Ca$_{3}$MgAg$_{8}$ (No. 160) by r2SCAN → V/N 21 A^3/atom